Computed values

* gaseous NiH(dmamp), name: (1-dimethylamino-2-methyl-2-propoxo)hydridonickel: G0W0@ωB97X-D3(BJ)//ωB97X-D3(BJ) (remark: not checked against measurements) binding energy of occupied level 19 (counted from the highest, with levels of like energy grouped) 12.9 eV, binding energy of occupied level 20 (counted from the highest, with levels of like energy grouped) 12.9 eV, binding energy of occupied level 21 (counted from the highest, with levels of like energy grouped) 13.0 eV, binding energy of occupied level 22 (counted from the highest, with levels of like energy grouped) 13.4 eV, binding energy of occupied level 23 (counted from the highest, with levels of like energy grouped) 13.4 eV, binding energy of occupied level 24 (counted from the highest, with levels of like energy grouped) 13.8 eV